crystal	space group	method	result
triclinic C16H7CuN9	P-1, triclinic	r²SCAN+rVV10	calculated least direct gap 1.01 eV
orthorhombic zirconium oxide Zr6O11	Pmm2, orthorhombic	r2SCAN	electron density of states mass 3.4 m_e; effective density of conduction states at 300 K 1.6e+20 per cm³; distance to the next conduction band 1.08 eV; hole mass 1.7 m_e; hole density of states mass 2.4 m_e; effective density of valence states at 300 K 9.3e+19 per cm³
monoclinic CsLaP4O12	P2_1, monoclinic	r2SCAN	quadrupole coupling size (La) 45.5 MHz; highest NQR line (La) 9.01 MHz
triclinic (NH3OH)C3H2O2N9	P1, triclinic	r²SCAN+rVV10	mean Bader charge (C) 1.55 e; mean Bader charge (H) 0.53 e; mean Bader charge (O) -0.63 e; mean Bader charge (N) -0.60 e
KBaYSi2O7	P21/c	r²SCAN shifted to the HSE06 gap	refractive index at 589 nm (perpendicular to the ab plane) 1.69; refractive index at 589 nm (along b) 1.71; refractive index at 589 nm (along a) 1.71
tetragonal intermetallic Ca2MgAg3Al4	P-4m2, tetragonal	r2SCAN	volume 21.2 Å³ per atom
TbCo2Si2	I4/mmm	r2SCAN	mean Bader basin volume (Tb) 15.5 Å³; mean Bader basin volume (Co) 13.6 Å³; mean Bader basin volume (Si) 14.8 Å³
NpHO	R-3m	r2SCAN	electrons per atom (filled shells, Np 6d) 1.5; band centre from the valence band top (filled shells, Np 6d) -4.81 eV; electrons per atom (filled shells, Np 5f) 4.1; band centre from the valence band top (filled shells, Np 5f) -0.48 eV; electrons per atom (filled shells, O 2p) 4.7; band centre from the valence band top (filled shells, O 2p) -5.08 eV